DFT results

crystal & symmetry & functional & result \\
\hline
Cs2HfI6 & Fm-3m & r²SCAN+rVV10 & elastic shear modulus 8 GPa; Young's modulus 19 GPa \\
orthorhombic Al2Fe3Mn & Cmmm & r²SCAN & formation energy from the elements -0.2 eV per atom \\